Computed values

ordered W0.5Mo0.5O2 in P-6m2, (0001) biaxial strain, ε∥ = -3%, ε⊥ = 0 by optB88-vdW -> effective mass of electrons 0.70 m₀
8H-zinc sulfide in P6_3mc by r2SCAN -> static dielectric constant 8; vs measured: ZnS (β, F-43m): static permittivity = 8.3